Computed values

1. baddeleyite (zirconium dioxide), lead substitutional on zirconium, charge -2: r²SCAN average Bader charge of 2 Zr atoms 3.6 Å from the defect center 2.66 e, net atomic charge from Bader analysis for one O atom 3.6 Å from the center of the defect -1.30 e, net atomic charge from Bader analysis for one Zr atom 4.0 Å from the center of the defect 2.62 e, net atomic charge from Bader analysis for one O atom 4.6 Å from the center of the defect -1.35 e